Computed values

According to r2SCAN meta-GGA, hexagonal rubidium chromium sulfide (RbCr₃S₃) (P6₃/m) has a net magnetization of 0.00 μ_B/atom.
At the r2SCAN meta-GGA level, L21 GaCrFe₂ shows a Fe-3d N(E_F) per eV per Fe atom of 0.58, a Cr-3d N(E_F) per eV per Cr atom of 0.65, a Ga-4s N(E_F) per eV per Ga atom of 0.027 and a Ga-4p N(E_F) per eV per Ga atom of 0.16.